{"formula": "MgZn3O4", "sg": "R3m", "xc": "r2SCAN+rVV10", "formation energy from the elements [eV per atom]": -1.97}
{"formula": "monoclinic LiBiO4H2", "sg": "P21/c", "xc": "HSE06", "calculated minimum direct band gap [eV]": 2.31}
{"formula": "Cu3Si", "sg": "Pmmn", "xc": "r2SCAN", "shear modulus G [GPa]": 66, "modulus of elasticity [GPa]": 174}
{"formula": "trigonal ZrHf2O6", "sg": "P-31m", "xc": "r2SCAN", "shear modulus G [GPa]": 107, "modulus of elasticity [GPa]": 275}
{"formula": "tetragonal W2TaNa10SbS16", "sg": "I-4", "xc": "r2SCAN", "ρ [g/cc]": 3.09, "formation energy ΔEcp relative to the most competing phases [meV atom⁻¹]": 17, "energy of cohesion [eV per atom]": 3.87}
{"formula": "trigonal NiTa2S6", "sg": "P-31m", "xc": "r2SCAN+rVV10", "maximum magnetic moment on an individual atom [Bohr magnetons]": 1.33, "saturation magnetic polarisation Js [T]": 0.00, "FM stabilisation energy against the most favourable competing order [meV per magnetic atom]": -5}
{"formula": "monoclinic Zr3AlGeSiSe3", "sg": "Pm", "xc": "r2SCAN", "magnetization M [μ_B/atom]": 0.00}
{"formula": "tetragonal AlMnAgBaS4", "sg": "I-4", "case": "elements: metals", "xc": "HSE06", "minimum site-exchange energy of two unlike atoms [eV]": 0.33}
{"formula": "orthorhombic Sn3GaPd2", "sg": "Pcca", "case": "(110) surface", "xc": "r2SCAN", "WF [eV]": 4.43}
{"formula": "tetragonal Pb2Ni5Ti", "sg": "I4/mmm", "xc": "r2SCAN", "bulk modulus B0 [GPa]": 60}
{"formula": "monoclinic Ir2Mo", "sg": "P21/m", "xc": "r2SCAN, from the elastic constants", "compressional wave speed in the polycrystal [km s⁻¹]": 5.86, "shear-wave speed in the polycrystal [km s⁻¹]": 3.35, "elastic Debye temperature [K]": 454}
{"formula": "orthorhombic PdMg6", "sg": "Cmcm", "case": "H at an interstitial site", "xc": "r2SCAN", "remark": "in a cell of 14 atoms", "interstitial hydrogen binding energy [eV]": 0.03, "effective volume of one added hydrogen atom [Å3]": 2.4}
{"formula": "LaTaO4", "sg": "P2/c", "case": "(010) surface, against: GaN", "xc": "band alignment (HSE06, as a correction to r2SCAN)", "conduction-band discontinuity ΔEC with respect to GaN (HSE06 hybrid functional) [eV]": 0.87, "Ev(GaN) − Ev at the HSE06 level [eV]": 1.51, "lower of the electron and hole barriers from GaN (HSE06, most stable facet) [eV]": 0.87}
{"formula": "tetragonal Ga3CuP2S2", "sg": "P-4m2", "xc": "r2SCAN", "bulk modulus B0 [GPa]": 86}
{"formula": "cubic GaRhMg2", "sg": "Fm-3m", "case": "(111) surface", "xc": "r2SCAN+rVV10", "remark": "perhaps lowered by a distortion", "γ_surf [J m-2]": 1.02}
{"formula": "monoclinic AlNi2NaO6", "sg": "Cc", "xc": "r2SCAN+U+rVV10", "formation energy from the elements [eV per atom]": -1.62}
{"formula": "monoclinic Hf3Ca8GeO16", "sg": "P21/m", "case": "(21-1) surface", "xc": "r2SCAN", "γ_surf [J m-2]": 0.91}
{"formula": "monoclinic Zn15Mg16NaTe31F", "sg": "Cm", "xc": "HSEsol", "V/N [Å³/atom]": 30.5}
{"formula": "triclinic sodium niobate", "sg": "P-1", "experiment": "NaNbO3 (orthorhombic, Pbcm): density 4.55 g/cm³", "xc": "PBEsol", "ρ [g/cc]": 3.97, "formation energy ΔEcp relative to the most competing phases [meV atom⁻¹]": 53}
{"formula": "Na2ZnSiSe4", "sg": "I-42m", "xc": "r2SCAN+rVV10", "V/N [Å³/atom]": 22.2}
{"formula": "tetragonal HfScN2", "sg": "I41/amd", "case": "neutral N-site vacancy, N-rich limit", "xc": "r2SCAN", "defect formation energy [eV]": 4.38}
{"formula": "HfSn2O4", "sg": "P42/mbc", "xc": "r2SCAN", "ρ [g/cc]": 6.62, "formation energy ΔEcp relative to the most competing phases [meV atom⁻¹]": 74, "energy of cohesion [eV per atom]": 5.81}
{"formula": "rhombohedral Al2Y2SrGe2Te3", "sg": "R3m", "xc": "r2SCAN", "V/N [Å³/atom]": 29.2}
{"formula": "LuW2Mo", "sg": "P4/nmm", "xc": "r2SCAN", "ρ [g/cc]": 14.38, "formation energy ΔEcp relative to the most competing phases [meV atom⁻¹]": 89, "energy of cohesion [eV per atom]": 6.39, "DOS at the Fermi level [per eV per atom]": 0.54}
{"formula": "triclinic Mo12TiZr5O47Se", "sg": "P1", "xc": "HSE06", "calculated E_gap [eV]": 2.30}
{"formula": "triclinic Sb2TeSe3", "sg": "P1", "xc": "r2SCAN+rVV10", "magnetization M [μ_B/atom]": 0.00}
{"formula": "ScNi4Sb2", "sg": "P42/mnm", "xc": "PBEsol", "bulk modulus B0 [GPa]": 146}
{"formula": "cubic SnIrMnMg", "sg": "F-43m", "xc": "r2SCAN", "formation energy from the elements [eV per atom]": -0.27}
{"formula": "tetragonal Al2GaV", "sg": "I4/mmm", "case": "(110) surface", "xc": "r2SCAN+rVV10", "WF [eV]": 4.07}
{"formula": "Cu2CdSiSe2S2", "sg": "Pmn21", "xc": "r2SCAN+rVV10", "shear modulus G [GPa]": 27, "modulus of elasticity [GPa]": 72}
{"formula": "In2Sn2O7", "sg": "Fd-3m", "xc": "HSE06", "calculated E_gap [eV]": 1.98}
{"formula": "hexagonal Ni3Th7", "sg": "P63mc", "xc": "r2SCAN", "shear modulus G [GPa]": 28, "modulus of elasticity [GPa]": 75}